DFT (PBE) gives ordered W0.125Mo0.875N [P-6m2, no. 187] (biaxially strained by +0.8% in the (0001) plane) a calculated band gap of 0.00 eV.

As measured, S (Fddd) has a band gap of 2.65 eV (298 K). DFT (PBE) predicts that S [P3_121, no. 152] has a calculated band gap of 2.56 eV.

LAK gives Nb1 O6 Zr2 [P-3m1, no. 164] (biaxially strained by +2.4% in the (0001) plane) a calculated band gap of 0.00 eV.

HSE03 predicts that ordered Mg0.2Cd0.8O [Cm, no. 8] (uniaxially strained by +2% along [010]) has a calculated band gap of 1.32 eV.

HSEsol predicts that Ge5 Sn7 [P3m1, no. 156] (remark: doubtful: the step to a band edge, which was taken from another method's bands, may not hold here) has a calculated band gap of 0.22 eV.

DFT (PBE) predicts that Al1 Fe2 Mn1 [I4/mmm, no. 139] (biaxially strained by +0.75% in the (100) plane) has a calculated band gap of 0.00 eV.

revPBE predicts that Al1 C3 Ti2 W2 [P3m1, no. 156] (uniaxially strained by +1% along [0001]) has a calculated band gap of 0.00 eV.

HSE06@PBE predicts that B6 N5 P1 [R32, no. 155] has a calculated band gap of 2.62 eV.